Computed values

When monoclinic Sr2CoRuO6 (strontium cobalt ruthenium oxide) (C2/m) is calculated with r²SCAN, the heat of formation is -2.08 eV/atom. When triclinic ScAs2I9 (P1) is calculated with r2SCAN+rVV10, the heat of formation is -0.61 eV/atom. We ran r²SCAN on hexagonal AgTa7S14 (silver tantalum sulfide) (P63/m) and found that its heat of formation is -1.15 eV/atom. We ran r2SCAN+rVV10 on CsNi3Ge3 (P-3m1) (no spin) and found that its heat of formation is -0.20 eV/atom.